Calculated properties

According to HISS, Li₇Cu [Cmmm] has a volume of 18.7 Å³/atom.

At the PBEsol level, In2B2NAs3 [Amm2] shows a volume of 17.5 Å³/atom.